{"compound": "CdAl4P4Se", "space_group": "R3m", "system": "at 600 K", "method": "r²SCAN", "lattice thermal conductivity (a) [W/(m K)]": 9.9, "lattice thermal conductivity (b) [W/(m K)]": 9.9, "lattice thermal conductivity (c) [W/(m K)]": 2.4}